DFT results

crystal; symmetry; case; method; remark; result; expt.
hexagonal UPdSn; P63/mmc, No. 194; -; HISS; -; "density of states within about 0.2 eV of the Fermi energy 0.268 states/eV per atom; spin polarization around the Fermi energy -1.77 %; largest local magnetic moment (spin contribution) 2.529 Bohr magnetons"; UPdSn (GaGeLi type, P63mc): ordered moment = 2 μB (for U, approximate value)
rhombohedral RhNi3Cu3Al; R3m, No. 160; -; r2SCAN; -; density of states within about 0.2 eV of the Fermi energy 0.732 states/eV per atom; -
hexagonal LaLi3Al2; P6/mmm, No. 191; +1% axial strain in the [11-20] direction; revTPSS; doubtful: the cells may differ in a second way, such as a distortion that only some of them made, so their differences needn't come from the stated change; density of states within about 0.2 eV of the Fermi energy 0.693 states/eV per atom; -
tetragonal MgRh5P; P4/mmm, No. 123; -; LAK; -; density of states within about 0.2 eV of the Fermi energy 0.664 states/eV per atom; -
tetragonal YTiPt2; P4/mmm, No. 123; cell parameters taken from YHfPt2; LDA (VWN); -; "density of states within about 0.2 eV of the Fermi energy 0.861 states/eV per atom; average band velocity magnitude at E_F 3.585 10⁵ m/s"; -
tetragonal manganese distannide; I4/mcm, No. 140; biaxially strained by -1.2% in the (110) plane; PBEsol; -; "density of states within about 0.2 eV of the Fermi energy 0.518 states/eV per atom; spin polarization around the Fermi energy -32.19 %; largest local magnetic moment (spin contribution) 2.196 Bohr magnetons; strain energy E_s 4.382 meV/atom; avg. in-plane stress (+ = tension) -2.961 GPa"; unstrained MnSn2 (CuAl2 (C16) type, I4/mcm): ordered moment = 2.36 μB (for Mn, 77 K, neutron diffraction)
rhombohedral Mg4RhPd2Ag; R-3m, No. 166; biaxially strained by +1.5% in the (11-20) plane; PBEsol; -; "density of states within about 0.2 eV of the Fermi energy 0.422 states/eV per atom; strain energy E_s 3.625 meV/atom; avg. in-plane stress (+ = tension) 2.431 GPa"; -
tetragonal Zr4WC4; I4/m, No. 87; -; WC; -; density of states within about 0.2 eV of the Fermi energy 0.415 states/eV per atom; -
B11 TiAg; P4/nmm; +1.6% uniaxial strain along [110], other dimensions held; HSE06; -; "density of states within about 0.2 eV of the Fermi energy 0.283 states/eV per atom; strain energy E_s 2.069 meV/atom; axial stress under uniaxial loading (tensile positive) 2.403 GPa"; -
rhombohedral SrVSb2; R-3m, No. 166; cell parameters taken from SrZrSb2; mBEEF; -; "density of states within about 0.2 eV of the Fermi energy 0.538 states/eV per atom; average band velocity magnitude at E_F 3.856 10⁵ m/s; spin polarization around the Fermi energy 44.37 %; largest local magnetic moment (spin contribution) 2.006 Bohr magnetons"; -
L12 Pt3Al; -; biaxially strained by -0.8% in the (110) plane; r2SCAN; -; "density of states within about 0.2 eV of the Fermi energy 0.641 states/eV per atom; average band velocity magnitude at E_F 4.027 10⁵ m/s; strain energy E_s 2.510 meV/atom; avg. in-plane stress (+ = tension) -3.431 GPa"; -
monoclinic HfNb2Sn; P21/m, No. 11; -; PBEsol; -; density of states within about 0.2 eV of the Fermi energy 0.841 states/eV per atom; -
tetragonal Fe2WCSn; P4/mmm, No. 123; biaxially strained by +1% in the (001) plane; PBEsol; -; "density of states within about 0.2 eV of the Fermi energy 0.638 states/eV per atom; spin polarization around the Fermi energy -43.90 %; largest local magnetic moment (spin contribution) 1.835 Bohr magnetons; orbital moment m_orb of the most strongly magnetic element 0.077 Bohr magnetons; strain energy E_s 3.599 meV/atom; avg. in-plane stress (+ = tension) 4.641 GPa"; -
orthorhombic W3Nb; Cmcm, No. 63; -; LAK; doubtful; density of states within about 0.2 eV of the Fermi energy 0.303 states/eV per atom; -
orthorhombic manganese tetraboride; Immm, No. 71; biaxially strained by +0.5% in the (001) plane; r2SCAN; -; "density of states within about 0.2 eV of the Fermi energy 0.099 states/eV per atom; spin polarization around the Fermi energy -21.49 %; largest local magnetic moment (spin contribution) 0.716 Bohr magnetons"; -
hexagonal SmZn5; P6/mmm, No. 191; -; PBEsol; -; "density of states within about 0.2 eV of the Fermi energy 1.867 states/eV per atom; spin polarization around the Fermi energy 80.99 %; largest local magnetic moment (spin contribution) 5.424 Bohr magnetons"; -